LaY$_2$Sb (space group Cmcm, orthorhombic) by r²SCAN+rVV10 => Sb-site V$_{zz}$ -6.41 ×10²¹ V/m², EFG asymmetry parameter η at the Sb site 0.21, absolute value of the nuclear quadrupole coupling constant of antimony 84.1 MHz, frequency of the uppermost Sb NQR line 25.0 MHz
Ca$_4$Ir$_2$Zn$_3$ (space group C2/m, monoclinic) by r²SCAN => Ir-site V$_{zz}$ 19.5 ×10²¹ V/m², EFG asymmetry parameter η at the Ir site 0.61, absolute value of the nuclear quadrupole coupling constant of iridium 385 MHz, frequency of the uppermost Ir NQR line 204 MHz